Crystal; Space group; Case; Method; Remark; Result
exchange reaction NbF5(g) + BBr3(g) → NbBrF4(g) + BBr2F(g); -; -; transition-state theory with Eckart tunneling on ωB97M-V//ωB97X-D3(BJ); "not checked against measurements; overstated, as the saddle lies below the reactants"; "log10 of the reaction probability per collision (100 °C, high-pressure limit) -4.7; log10 of the reaction probability per collision (200 °C, high-pressure limit) -4.8; log10 of the reaction probability per collision (300 °C, high-pressure limit) -4.9; log10 of the reaction probability per collision (400 °C, high-pressure limit) -4.9"
amorphous HfO2 with a surface OH density of 6.7 nm⁻²; -; "band of the O-H stretch of weakly hydrogen-bonded OH bonded to two Hf (the higher in wavenumber of 2 such; one mode per cell) at the reacting site before the step O-HfCl3* + H2O → O-HfCl2(OH)* + HCl (earlier: HfCl4 binds at O-H and loses Cl as HCl), 1.2 nm² cell"; PBEsol; "not checked against measurements; one small patch, and a learned potential made the glass; rough, from few k-points"; infrared intensity (per cell, summed over both in-plane directions) 310 km/mol
wurtzite indium mononitride; -; O_i defect, charge +1, 1 unpaired electron, no free-carrier scattering, averaged over directions; PBEsol (partly with r2SCAN force constants) + T-matrix and Boltzmann transport; "the same calculation in r2SCAN missed its lab check on dopants that give free carriers; the defect's scattering is probably a little low; leaves out scattering by the defect's spin or reorientation; from a small supercell, whose images affect the defect strongly; the host's gap nearly or wholly closes in this functional; rough, as an atom is too loosely held to be harmonic"; "threshold defect concentration (lowering the lattice thermal conductivity at 300 K by 10%) 5.1e+18 cm⁻³; threshold defect concentration (lowering the lattice thermal conductivity at 300 K by 50%) 7.1e+19 cm⁻³"
the reaction 2 Ni(EtCp)2(g) + 3/2 [AlCl3]2(g) + 5/2 H2(g) → Ni2Al3(s) + 4 cyclo[C(CHCH3)CHCHCHCH](g) + 9 HCl(g); -; -; ωB97M(2) with measured sublimation enthalpies and rev-vdW-DF2's formation energy of the solid; the same calculation in ωB97M-V missed its lab check; reaction enthalpy at 298 K 13.18 eV
gaseous HfH(vinyl)3; -; name: hydridotrivinylhafnium; binary-encounter-Bethe (BEB) theory on G0W0 levels//ωB97X-D3(BJ); not checked against measurements; "total electron-impact ionization cross section at 10 eV 0.0880 Å²; total electron-impact ionization cross section at 12 eV 1.82 Å²; total electron-impact ionization cross section at 15 eV 4.72 Å²; total electron-impact ionization cross section at 20 eV 9.59 Å²; total electron-impact ionization cross section at 30 eV 16.2 Å²; total electron-impact ionization cross section at 50 eV 20.9 Å²"
monoclinic HfO2, space group P21/c, doped with holmium (12.5% of cation sites) and containing 3.12% compensating oxygen vacancies; -; stress-free, one quasi-random Hf28Ho4O62 cell; r2SCAN; not checked against measurements; "shortest edge of the pseudocubic cell 5.161 Å; middle edge of the pseudocubic cell 5.203 Å; longest edge of the pseudocubic cell 5.322 Å"
interstitial N at the coincidence interface of tetragonal MoSi2(110) with TiN(001); -; one solute atom per 1.06 nm², matched at 6:12 surface cells, rotated by 1.7°, TiN strained by 2.7% and -3.8%; RPBE; "not checked against measurements; an idealized interface, with no sites tried inside the TiN"; segregation energy from an interstitial site in bulk MoSi2 (negative if bound) (most stable site) -3.38 eV
a single Ni adatom on Au(100); -; -; RPBE; the same calculation in r2SCAN+rVV10 missed its lab check on barriers; "hopping diffusion barrier in the easiest direction 0.940 eV; barrier for exchange with a surface atom 0.121 eV"
MgO; Fm-3m; Tc on Mg's site, net spin 1 μB at charge 0 and 0 μB at charge -1; r2SCAN; "the carrier changes its orbital on the way; such barriers missed their lab check, and real ones can be far lower"; "classical capture barrier from the configuration-coordinate curves (electron capture at charge 0) 0.00 eV; Marcus capture barrier (electron capture at charge 0) 0.00 eV; Marcus capture barrier (hole capture at charge -1) 2.40 eV"
amorphous GaZnO_x (Ga/Zn = 1/5); -; "Zn atom (bonded to 4 O; 3.53 Å from the defect) at an O vacancy holding one H (charge -1; as H on metal; the missing O was bonded to 4 Zn; nearest metals Zn at 1.9 Å, Zn at 2.0 Å, Zn at 2.1 Å, Zn at 2.2 Å and Zn at 3.4 Å)"; LAK on r2SCAN geometries; "such values missed their lab check; a learned potential made the glass; it may ionize in a larger cell; metals trap two of the electrons, and in HSE06 such forms are almost never as stable as charge +1"; quadrupole coupling C_Q of ⁶⁷Zn 10.1 MHz
bulk SnF4 crystal; I4/mmm; etch reaction SnF4(s) + HBr(g) → SnF3Br(g) + HF(g); RPBE//r2SCAN+rVV10; only r2SCAN+rVV10 has a lab check's verdict; overall reaction energy per atom removed -0.30 eV
amorphous sp²-bonded BN; -; reaction B-N + HCl → B-Cl + H-N of one molecule with one B-N bond, at one 1.44 Å bond picked for a low transition state, with the attacked B bonded to 3 N, and the leaving N to 3 B at angles of 106° and 112° to the bond; r2SCAN+rVV10; "not checked against measurements; the glass is a bond-switching model"; energy of the molecule beside the bond before it reacts (relative to the free gas and the empty glass) -0.56 eV